Computed values

| crystal | space group | method | formation energy [eV/atom] |
|---|---|---|---|
| MgSnAsP | I2_12_12_1 | HSE | -0.4 |
| Mg2V4O9 | Cc | r²SCAN+U | -2.6 |